Calculated properties

Within r2SCAN+U, Ca4Mg3FeSi8O24 (space group P1) is found to have an elastic modulus c$_{45}$ of 1.4 GPa, an elastic modulus c$_{46}$ of -0.6 GPa and an elastic modulus c$_{56}$ of 4.7 GPa.